First-principles data

transition-state theory on r2SCAN+rVV10 gives the reaction Si-C + H2 → Si-H + H-C of one molecule with one Si-C bond in hydrogenated amorphous silicon carbonitride (SiCN:H) with 39% H (modelled as Si36N22C28H54) (at one 1.92 Å bond picked as typical, with the attacked Si bonded to 2 N and 2 C, and the leaving C to 4 Si at angles of 98°, 106° and 108° to the bond) (remark: not checked against measurements; the glass is a bond-switching model; other bonds change too; no tunnelling or back reaction) a log₁₀ A (pre-exponential factor A in s⁻¹, with zero-point correction, 900 °C) of 9.1.

transition-state theory on r2SCAN+rVV10 predicts that the reaction Si-O + HCl → Si-Cl + H-O of one molecule with one Si-O bond in porous methylated silica glass (SiCOH) containing two CH3 groups per three Si (modeled by Si27C18O45H54) (for one representative 1.62 Å Si–O bond, attacked Si coordinated by 3 O and 1 C, leaving O by 2 Si, Si–O–Si angle 141°) (remark: not checked against measurements; the glass is a bond-switching model; rough, as the saddle's unstable mode wasn't resolved; no tunnelling or back reaction) has a log₁₀ A (pre-exponential factor A in s⁻¹, with zero-point correction, 900 °C) of 11.1.